Computed values

At the TPSS level, LuRhH6 (R-3m, no. 166) shows a hole effective mass m_h* harmonically averaged over directions of 0.215 m0.

At the GW (G0W0@PBEsol) level, Cs3H2F (Cmcm) shows a reflectance at 589 nm of 5.411 %, a real part of the complex refractive index at 589 nm of 1.606, an absorption index k at 589 nm of 0.000, a real part of the complex refractive index at 193 nm of 1.680 and an absorption index k at 193 nm of 0.378.